DFT results

crystal	symmetry	theory	remark	density of states within about 0.2 eV of the Fermi level [states/eV per atom]
Y6Al2O	Fm-3m	r²SCAN	doubtful: the average over energy may be far from the value at the Fermi level itself, and can even change the other way	0.868